{"formula": "Tl2GeSe3", "sg": "P-1, #2", "xc": "r²SCAN+rVV10", "pressure coefficient of the band gap dE_g/dP [meV/GPa]": -118, "theoretical change in band gap per unit volumetric strain [eV]": 2.51, "theoretical logarithmic volume derivative of the minimum direct bandgap [eV]": 3.11, "bulk modulus under hydrostatic loading [GPa]": 21.2}
{"formula": "BaAg2GeSe3S", "sg": "Cm", "xc": "r²SCAN+rVV10", "pressure coefficient of the band gap dE_g/dP [meV/GPa]": -19.5, "theoretical change in band gap per unit volumetric strain [eV]": 0.86, "theoretical logarithmic volume derivative of the minimum direct bandgap [eV]": 3.09, "bulk modulus under hydrostatic loading [GPa]": 44.2}